Calculated properties

| crystal | case | theory | remark | result |
|---|---|---|---|---|
| bare CoSi2(111) slab whose topmost trilayer is Si–Co–Si | surface Co atom (bonded to 7 Si, and to Cl of the adsorbate; 0.5 Å below the adsorbate-free surface's top heavy atom) beside reacted ZrCl4 (split into Cl3Zr (on Co and Si) and Cl (on Co and Si)), coverage 0.91 per nm² | r2SCAN on r2SCAN+rVV10 geometries | other products may be lower | Q_Bader of Co (ground state) -0.77 e; net Bader charge of the core-ionized cobalt atom, core-hole charge included -0.53 e |
| uncovered (0001) face of cobalt | surface Co atom (bonded to 9 Co, and to C of the adsorbate; 0.1 Å above the adsorbate-free surface's top heavy atom; one of 2 alike) beside reacted AlEt3 (split into C4H10Al (on Co) and C2H5 (on Co)), coverage 1.19 per nm² | r2SCAN on r2SCAN+rVV10 geometries | other products may be lower | Q_Bader of Co (ground state) 0.10 e; net Bader charge of the core-ionized cobalt atom, core-hole charge included -0.01 e; spin magnetic moment localised on the cobalt site in the ground state (GS) 1.81 μ_B; local spin magnetic moment on Co in the core-hole state 0.48 μ_B |